ZnMg2As2 (P3m1, #156)
functional: PBEsol
computed largest energy gap near the Fermi level: 0.449 eV
computed E_LUMO − E_HOMO: 0.449 eV

Ir2IBr5 (P1)
functional: HSE06
directionally averaged hole effective mass (harmonic mean): 1.709 mₑ

Al2GaRu3 (Cmmm, #65), (010) surface plane, 19.0 Å thick
functional: r²SCAN+SOC
electron work function: 4.81 eV

GaFeCrV (F-43m, #216), Li substitutional on Ga (Li_Ga), 1 out of 8
functional: TM
remark: doubtful
average DOS within approximately ±0.4 eV of the Fermi level: 0.629 states/eV per atom
spin polarization ratio near the Fermi energy: -78.17 %
M_tot per cell: 17.95 Bohr magnetons
largest single-site spin moment (m_max): 2.172 Bohr magnetons